With rev-vdW-DF2, we obtain for half-Heusler CoTiSb (F4̄3m) (P = 4 GPa) a cell volume per atom of 16.7 A^3/atom.
Calculations on TaVLiO₄ (P4₃22) with PBE+U yield a cell volume per atom of 11.8 A^3/atom.